Computed values

trigonal TiTaGaC (P-3m1, No. 164); r2SCAN (remark: without LO-TO splitting); highest-frequency Γ mode without LO–TO splitting: 682 1/cm
ScTaP2 (R-3m); PBEsol; elastic stiffness constant C13: 108.9 GPa; elastic stiffness constant C33: 217.5 GPa; elastic stiffness constant C44: 123.3 GPa; direction-averaged Drude plasma frequency: 4.368 eV; Drude plasma frequency for light polarized in the basal plane: 4.667 eV; c-axis Drude plasma frequency: 3.700 eV